Calculated properties

Cd3Se2Te (P3m1) by OFR2 => conduction-band effective mass 0.06 m_e
TiNbN2 (R-3m) by optPBE-vdW => volume per atom 10.3 A^3/atom
CrW2Te4Se2 (P3m1) by TASK => DOS within ~0.2 eV of E_F 0.328 states/eV per atom, spin polarization near E_F 57.42 %, largest local spin magnetic moment μ_spin 3.252 μB
Cr5Fe3 (Cmmm) by MACE-MPA-0 (machine-learned potential) => compression modulus 173 GPa
Mg4Pd3Cu (Cmcm) by HSE12s (remark: doubtful: it includes the strain energy of another functional's geometry) => energy per atom referenced to the I4/mmm atomic arrangement -0.065 meV/atom
Hf2SnS4Se2 (P3m1) by SevenNet-l3i5+D3(BJ) (machine-learned potential) => enthalpy of formation -1.22 eV per atom
Ti2PdNi3Al2 (P3m1), +2% uniaxial strain along [1-100] by DFT (PBEsol) => DOS within ~0.2 eV of E_F 0.717 states/eV per atom, strain-induced change in total energy 3.203 meV/atom, uniaxial stress σ (positive in tension) 3.786 GPa
C6HCl2N3O6 (C2), at 1.5 GPa by r²SCAN+D3(BJ) => volume per atom 12.3 A^3/atom
AuY3 (Cmcm) by MACE-MPA-0 (machine-learned potential) => volume per atom 28.5 A^3/atom
Ni6PdPt2Fe3 (Pmm2) by WC => net magnetization 1.17 μB/atom
PbSbAsO6 (P312), on the lattice of BaSbAsO6 by MACE-MPA-0 (machine-learned potential) => second-order elastic constant C44 21.14 GPa, ν_VRH 0.277, polycrystalline P-wave velocity 4.464 km/s, v_t (polycrystal) 2.480 km/s, Θ_D (elastic) 331.8 K
C18H15IF3NO (P1) by DFT-LDA (remark: doubtful) => conduction-band effective mass 2.40 m_e
Al2B4SbAs5 (Cm) by r2SCAN meta-GGA => enthalpy of formation 0.03 eV per atom
ScB4N5 (Imm2) by r2SCAN meta-GGA (remark: doubtful) => hole conductivity effective mass (directional harmonic mean) 1.039 m_e
Sn2CaBa2O7 (I4/mmm), at 10 GPa by PET-OMAD-S (machine-learned potential) => volume per atom 13.8 A^3/atom
InAl3Ga4As6Sb2 (Cm) by r2SCAN meta-GGA => conduction-band effective mass 0.08 m_e
WCr3 (Immm) by DFT (PBEsol) => enthalpy of formation 0.07 eV per atom
ZrHgCu2S2Te2 (C2), -0.75% uniaxial strain along [001] by DFT (PBEsol) => computed direct gap E_g,dir 0.357 eV
n-decane (C10H22), at 1.5 GPa by BEEF-vdW (remark: doubtful) => hole conductivity effective mass (directional harmonic mean) 1.400 m_e
C10H10O4Se2 (P-1), on the lattice of C10H10O4S2 by r²SCAN+rVV10 => hole conductivity effective mass (directional harmonic mean) 1.273 m_e
high tridymite (silica) by mTASK (remark: doubtful) => hole conductivity effective mass (directional harmonic mean) 1.437 m_e
Sn2Si4C3Ge3 (Pmm2), +1% biaxial strain in the (010) plane by HSE06 hybrid DFT => computed direct gap E_g,dir 0.488 eV
BiInAgCo (Pmn21) by r2SCAN meta-GGA => computed VBM–CBM gap 0.00 eV
Ni2CoRuSi8 (R-3m) by r2SCAN meta-GGA => volume per atom 13.3 A^3/atom
Ta2MoOs (Fm-3m), +3% biaxial strain in the (111) plane by r2SCAN meta-GGA => volume per atom 16.8 A^3/atom
Tl4Rh6NbTi (Cmmm) by vdW-DF3-opt2 (remark: doubtful: it includes the strain energy of another functional's geometry) => enthalpy of formation -0.15 eV per atom
Mo2CrNbC2N2 (P-3m1), -1.5% uniaxial strain along [11-20] by DFT (PBEsol) => volume per atom 9.7 A^3/atom
TiAg2Ba2Se4S (Cm), on the lattice of Ba2Ag2ZrSe4S by DFT (PBEsol) => computed VBM–CBM gap 0.00 eV
Cu4P3S4 (P-1) by r2SCAN meta-GGA => computed direct gap E_g,dir 1.426 eV
SrPbSTe (R3m) by r2SCAN meta-GGA => Θ_D (elastic) 211.7 K
LaSF (P4/nmm), -0.5% biaxial strain in the (001) plane by DFT-LDA => hole conductivity effective mass (directional harmonic mean) 0.607 m_e, strain-induced change in total energy 0.467 meV/atom, average in-plane stress (tensile positive) -0.839 GPa
CoNaCs2C6N6 (Fm-3m) by rSCAN (remark: doubtful) => conduction-band effective mass 6.63 m_e